PBEsol run on B1-phase Al0.83Sc0.17N with Ga occupying 8.33% of cation sites, 0 GPa, Al36Sc8Ga4N48 quasirandom supercell, single configuration finished: a-axis lattice constant = 4.146 angstrom